Simulation summary

| crystal | symmetry | case | functional | computed band gap [eV] |
|---|---|---|---|---|
| monoclinic Mg6 O5 Se1 | C2/m | - | r2SCAN | 3.7 |
| hexagonal BaSrRu₂O₆ (barium strontium ruthenium oxide) | P6₃/mmc | pressurized to 6 GPa | PBEsol+DMFT | 0.0 |
| monoclinic C2 N4 O4 Se3 | C2/c | with the lattice vectors of C₂N₄O₄S₃ | rVV10 | 0.8 |
| C15 TiCo₂ | Fd3̄m | - | TASK | 0.0 |